| formula | system | theory | result |
|---|---|---|---|
| isolated As⁰–W⁰ atom pair | lowest electronic state found | scalar-relativistic r2SCAN | ε_HOMO(R = 1.4 Å) -4.18 eV; ε_HOMO(R = 1.5 Å) -4.55 eV; ε_HOMO(R = 1.6 Å) -5.03 eV; ε_HOMO(R = 1.8 Å) -4.90 eV; ε_HOMO(R = 2 Å) -5.00 eV; ε_HOMO(R = 2.2 Å) -5.14 eV |
| isolated Ni⁰–Rh⁰ atom pair | lowest electronic state found | scalar-relativistic r2SCAN | ε_HOMO(R = 1.3 Å) -3.52 eV; ε_HOMO(R = 1.4 Å) -3.62 eV; ε_HOMO(R = 1.5 Å) -4.01 eV; ε_HOMO(R = 1.6 Å) -4.27 eV; ε_HOMO(R = 1.8 Å) -4.11 eV; ε_HOMO(R = 2 Å) -4.30 eV |
| isolated Ag⁰–Pb⁰ atom pair | lowest electronic state found | scalar-relativistic r2SCAN | ε_HOMO(R = 1.5 Å) -4.93 eV; ε_HOMO(R = 1.6 Å) -4.75 eV; ε_HOMO(R = 1.8 Å) -4.34 eV; ε_HOMO(R = 2 Å) -4.20 eV; ε_HOMO(R = 2.2 Å) -4.13 eV; ε_HOMO(R = 2.4 Å) -4.10 eV |
| isolated Mn⁰–Xe⁰ atom pair | lowest electronic state found | scalar-relativistic r2SCAN | ε_HOMO(R = 0.3 Å) -3.57 eV; ε_HOMO(R = 0.35 Å) -5.14 eV; ε_HOMO(R = 0.4 Å) -5.90 eV; ε_HOMO(R = 0.45 Å) -6.40 eV; ε_HOMO(R = 0.5 Å) -5.22 eV; ε_HOMO(R = 0.6 Å) -5.12 eV |
| isolated C⁰–Tc⁰ atom pair | lowest electronic state found | scalar-relativistic r2SCAN | ε_HOMO(R = 1 Å) -2.99 eV; ε_HOMO(R = 1.1 Å) -3.29 eV; ε_HOMO(R = 1.2 Å) -3.66 eV; ε_HOMO(R = 1.3 Å) -4.45 eV; ε_HOMO(R = 1.4 Å) -4.67 eV |
| isolated H⁰–N⁰ atom pair | lowest electronic state found | scalar-relativistic r2SCAN | ε_HOMO(R = 0.25 Å) -9.83 eV; ε_HOMO(R = 0.3 Å) -9.58 eV; ε_HOMO(R = 0.35 Å) -9.41 eV; ε_HOMO(R = 0.4 Å) -9.28 eV; ε_HOMO(R = 0.45 Å) -9.17 eV; ε_HOMO(R = 0.5 Å) -9.08 eV |
| isolated Ne⁰–Cu⁰ atom pair | lowest electronic state found | scalar-relativistic r2SCAN | ε_HOMO(R = 1.6 Å) -4.23 eV; ε_HOMO(R = 1.8 Å) -4.48 eV; ε_HOMO(R = 2 Å) -4.67 eV; ε_HOMO(R = 2.2 Å) -4.81 eV; ε_HOMO(R = 2.4 Å) -4.80 eV; ε_HOMO(R = 2.6 Å) -4.83 eV |
| an isolated pair of neutral Ni and Ge atoms | lowest electronic state found | scalar-relativistic r2SCAN | ε_HOMO(R = 0.6 Å) -4.86 eV; ε_HOMO(R = 0.7 Å) -5.63 eV; ε_HOMO(R = 0.8 Å) -5.78 eV; ε_HOMO(R = 0.9 Å) -5.08 eV; ε_HOMO(R = 1 Å) -5.05 eV; ε_HOMO(R = 1.1 Å) -4.57 eV |
| an isolated pair of neutral Ne and Kr atoms | lowest electronic state found | scalar-relativistic r2SCAN | ε_HOMO(R = 2.8 Å) -9.51 eV; ε_HOMO(R = 3 Å) -9.58 eV |
| isolated C⁰–Ga⁰ atom pair | lowest electronic state found | scalar-relativistic r2SCAN | ε_HOMO(R = 1.5 Å) -5.42 eV; ε_HOMO(R = 1.6 Å) -5.55 eV |
| an isolated pair of neutral He and Bi atoms | lowest electronic state found | scalar-relativistic r2SCAN | ε_HOMO(R = 1.4 Å) -4.38 eV; ε_HOMO(R = 1.5 Å) -4.32 eV; ε_HOMO(R = 1.6 Å) -4.28 eV; ε_HOMO(R = 1.8 Å) -4.23 eV; ε_HOMO(R = 2 Å) -4.20 eV; ε_HOMO(R = 2.2 Å) -4.65 eV |
| isolated Ge⁰–Ru⁰ atom pair | lowest electronic state found | scalar-relativistic r2SCAN | ε_HOMO(R = 1.3 Å) -3.80 eV; ε_HOMO(R = 1.4 Å) -3.58 eV; ε_HOMO(R = 1.5 Å) -4.17 eV; ε_HOMO(R = 1.6 Å) -4.31 eV; ε_HOMO(R = 1.8 Å) -4.54 eV; ε_HOMO(R = 2 Å) -4.44 eV |